| Compound | Symmetry | Method | Remark | Mixing energy relative to Mg4Ag3Ga and Mg4Ag3Al in the P4/mmm structure [meV atom⁻¹] |
|---|---|---|---|---|
| ordered Mg4Ag3Al0.5Ga0.5 | I4/mmm, No. 139 | DFT-LDA | doubtful: it includes the strain energy of another functional's geometry | 1.928 |